Compound & Space group & System & Method & Remark & Result & observed \\
\hline
NbW2MoS5Te3 & #6 & -3% biaxial strain in the (001) plane & DFT-r2SCAN & - & density of electronic states g(E) within roughly 0.4 eV on either side of the Fermi level 0.349 states/eV per atom & - \\
SnGeTe2 & #123 & +1% biaxial strain in the (100) plane & DFT-PBE & - & computed band gap 0.00 eV & - \\
RuCoPdSi6 & #107 & - & DFT-r2SCAN & doubtful: it includes the strain energy of another functional's geometry & formation enthalpy -0.29 eV/atom & - \\
zinc-blende indium antimonide & - & -1% uniaxial strain along [111] & DFT-r2SCAN & - & frequency of the lowest Γ-point optical mode (negative values denote imaginary frequencies) 174.5 cm^-1 & - \\
WPb2 & P6222 & at 1 GPa & DFT-PBE & - & relative change in volume ΔV/V_0 -1.086 % & - \\
MgCdHgSe3 & P3m1 & - & DFT-PBEsol & - & volume per atom 27.7 Å³/atom & - \\
silver cobalt oxide & #166 & on the lattice of NaCoO2 & DFT (LDA) & - & computed direct gap E_g,dir 0.310 eV & - \\
TaNbN2 & #174 & - & DFT-PBEsol & - & length of lattice vector a 5.184 Å; lattice parameter c 5.784 Å; density 11.17 g/cc; mean nearest-neighbor separation 2.072 Å; shortest N–neighbor distance in the first coordination shell 2.031 Å; maximum distance from N to its first-shell neighbors 2.160 Å & - \\
Pb2TiSnO6 & #25 & +1.5% biaxial strain in the (010) plane & PW91 & - & computed band gap 1.76 eV & - \\
cadmium metastannate & #12 & +1.6% biaxial strain in the (100) plane & DFT-PBEsol & - & length of lattice vector a 11.86 Å; unit-cell edge length b 3.309 Å; lattice parameter c 7.457 Å; density 6.620 g/cc; mean nearest-neighbor separation 2.062 Å; shortest O–neighbor distance in the first coordination shell 2.008 Å & unstrained CdSnO3 (perovskite type, Pnma): density = 7.615 g/cm³ (X-ray cell volume) \\
ZrPtS2Se2 & - & sheet, +1.5% uniaxial strain in its plane, at right angles to a shortest lattice vector & GFN1-xTB (tight binding) & doubtful & average electron effective mass 0.68 m_0 & - \\
Fe2RhCo & Cmmm & +0.5% biaxial strain in the (100) plane & DFT-PBEsol & - & length of lattice vector a 5.693 Å; unit-cell edge length b 11.72 Å; lattice parameter c 2.881 Å; density 9.455 g/cc; mean nearest-neighbor separation 2.470 Å; shortest Rh–neighbor distance in the first coordination shell 2.531 Å & - \\